r2SCAN+rVV10 run on vacancy-compensated Sr-doped Pca2₁ ZrO₂, Sr on 3.12% of cation sites and vacancies on 1.56% of O sites, (111) film, 0% biaxial strain, Zr₃₁SrO₆₃ SQS cell, homogeneous polarization switching via the tetragonal phase (remark: this method missed its lab check; real films switch at far lower fields) finished: ideal coercive field from the steepest point of the switching energy profile, forward = 8.5 MV/cm, homogeneous-switching coercive field from the path's steepest slope, backward = 4.9 MV/cm
r2SCAN+rVV10 run on vacancy-compensated Al-doped Pca2₁ HfO₂, Al on 6.25% of cation sites and vacancies on 1.56% of O sites, no applied stress, one quasirandom Hf₃₀Al₂O₆₃ supercell, single-domain homogeneous reversal by way of the T phase (P4_2/nmc) (remark: this method missed its lab check; the tetragonal structure is distorted; real films switch at far lower fields) finished: ideal coercive field from the steepest point of the switching energy profile, forward = 12.6 MV/cm, homogeneous-switching coercive field from the path's steepest slope, backward = 8.9 MV/cm